First-principles data

| formula | symmetry | method | calculated minimum direct band gap [eV] |
|---|---|---|---|
| MoSeTe | No. 186 | vdW-DF-cx | 1.234 |
| Na2Cd3Te4 | P-43m | HSE06@PBE | 1.661 |